Calculated properties

At the r2SCAN-D4//ωB97X-D3(BJ) level, the gas-phase conversion of SiH₃N(CH₃)₂ to CH₃N(CH₃)SiH₂SiH₃ via silylation by SiH₄ with release of H₂ (remark: not checked against measurements) shows an activation enthalpy at 298 K relative to the separated reactants on the singlet surface of 196.4 kJ mol⁻¹.
At the r2SCAN-D4//ωB97X-D3(BJ) level, the gas-phase reaction Si(CH3)3(NHSi(CH3)3) + Si(OH)3(Si(OH)3) → Si(CH3)3(Si(OH)3) + Si(CH3)3(NHSi(OH)3) (second reactant: a molecular model of an oxygen vacancy, which is an Si-Si bond; surface modeled: silica) (remark: not checked against measurements) shows an activation enthalpy at 298 K relative to the separated reactants on the singlet surface of 113.2 kJ mol⁻¹.
According to optB88-vdW//PBE0-D3(BJ), the gas-phase reaction Al(CH3CH(CH3)O)(C2H5)2 → Al(C2H5)2(CH3) + CH3CHO (remark: the same calculation in ωB97M-V missed its lab check on main-group barriers; the saddle lies below the separated products) has a one-step enthalpy of activation, 298 K of 136.6 kJ mol⁻¹.
At the CCSD(T)//ωB97X-D3(BJ) level, the gas-phase ligand exchange Sn(CH3)4 + AlH3 → SnH(CH3)3 + AlH2(CH3) (remark: not checked against measurements; its basis overbinds saddles with such heavy atoms, so the barrier is probably too low) shows an activation enthalpy at 298 K relative to the separated reactants on the singlet surface of 23.6 kJ mol⁻¹.
At the PBE0-D3(BJ) level, the gas-phase reaction Hf(nPr)Cl3 → HfHCl3 + propene (remark: not checked against measurements; the saddle lies below the separated products) shows a Δ‡H at 298 K (one step) of 115.7 kJ mol⁻¹ and a ΔS^‡ for one step at 298 K, 1 bar of -13 J/(mol K).
According to ωB97M-V//ωB97X-D3(BJ), the gas-phase reaction CH3CH2SH + Si(NH2)(OSiH3)3 → NH3 + Si(OSiH3)3(SCH2CH3) (second reactant: a molecular model of an amino group on oxide; surface modeled: silicon oxynitride) (remark: not checked against measurements) has an activation enthalpy at 298 K relative to the separated reactants on the singlet surface of 97.3 kJ mol⁻¹.
According to r2SCAN-D4//PBE0-D3(BJ), the gas-phase reaction W(NMe2)6 → WH(NMe2)5 + MeN=CH2 (remark: not checked against measurements) has a Δ‡H at 298 K (one step) of 237.6 kJ mol⁻¹.
At the PW6B95-D3(BJ)//ωB97X-D3(BJ) level, the gas-phase conversion of SiH₃N(CH₃)₂ to CH₃N(CH₃)SiH₂SiCl₃ via silylation by SiHCl₃ with release of H₂ (remark: not checked against measurements) shows an activation enthalpy at 298 K relative to the separated reactants on the singlet surface of 198.9 kJ mol⁻¹.
At the ωB97M(2)//PBE0-D3(BJ) level, the gas-phase reaction Si(NEtMe)(OMe)3 → SiH(OMe)3 + MeN=CHMe (remark: not checked against measurements) shows a Δ‡H at 298 K (one step) of 306.0 kJ mol⁻¹.
At the ωB97M-V//ωB97X-D3(BJ) level, the gas-phase silylation CoCp(CO)2 + SiH4 → Co(SiH3)(CO)2 + CpH (remark: not checked against measurements; the saddle lies below the separated products) shows a Δ‡H at 298 K (triplet PES, referenced to separated reactants) of 166.8 kJ mol⁻¹.
According to ωB97M(2)//PBE0-D3(BJ), the gas-phase reaction ZrEt(NMe2)3 → ZrH(NMe2)3 + C2H4 (remark: not checked against measurements) has a Δ‡H at 298 K (one step) of 137.9 kJ mol⁻¹.
According to PBE0-D3(BJ)//ωB97X-D3(BJ), the gas-phase abstraction Pt(acac)2 + H → Pt(CH3C(O)CHC(CH2)O)(acac) + H2 (acac: acetylacetonate) (remark: the same calculation in ωB97M-V missed its lab check on activation energies) has a H(TS) − H(separated reactants) at 298 K on the doublet (S = 1/2) surface of 14.8 kJ mol⁻¹.